Calculated properties

Ba<sub>2</sub>SrTeO<sub>6</sub> [R-3], (01-12) surface plane, terminated by 2 O, with SrTe beneath and, on the other side, O-terminated, with 2 Ba beneath
functional: r2SCAN
mean surface energy: 1.01 J/m²
filled surface states above valence top: 0.63 eV
empty surface states below conduction bottom: 1.59 eV
mean tensile surface stress averaged over directions: 0.8 N/m

Sr<sub>2</sub>Cu<sub>2</sub>ZrSe<sub>5</sub> [C2/m], (20-1) surface plane, terminated by half a layer of ZrSe<sub>2</sub>, with Cu beneath
functional: r2SCAN
surface energy: 0.55 J/m2